With r2SCAN, we obtain for PdHfO4 [Pca2_1] a volume of 10.9 Å³/atom. With r2SCAN, we obtain for NiAl3SiN5 [Pmna] a volume of 10.1 Å³/atom.